DFT results

PET-MAD-S 1.6 (machine-learned potential) predicts that Hf2ZrRuN4 [P-6m2] has a ΔH$_{f}$ of -1.16 eV per atom. B3LYP gives half-Heusler ScPdBi a calculated electronic band gap of 0.83 eV. hybrid DFT (HSE06) gives NaAgGa$_{2}$S$_{2}$Te$_{2}$ [C2] (in the unit cell of NaAgAl$_{2}$S$_{2}$Te$_{2}$) a calculated electronic band gap of 2.27 eV. PET-MAD-S 1.6 (machine-learned potential) gives In3AsSb2 [P3m1] (on the lattice of In3PSb2) (remark: without LO-TO splitting) a maximum zone-center phonon frequency (no LO-TO splitting) of 214 cm⁻¹. M06-SX predicts that Cs2H2FCl3 [Fmm2] (+2.4% uniaxial strain along [100], other dimensions held) has a calculated smallest valence-to-conduction band gap at the same k-point of 6.041 eV. DFT (PBEsol) predicts that NaCaAsO4 [I-4] (remark: without LO-TO splitting) has a maximum zone-center phonon frequency (no LO-TO splitting) of 800 cm⁻¹. DFT (PBEsol) gives TiZrSb [I4mm] (remark: without LO-TO splitting) a maximum zone-center phonon frequency (no LO-TO splitting) of 216 cm⁻¹. PET-MAD-S 1.6 (machine-learned potential) gives ZrTiTe6 [Pm] (remark: doubtful: it includes the strain energy of another functional's geometry) a ΔH$_{f}$ of -0.70 eV per atom.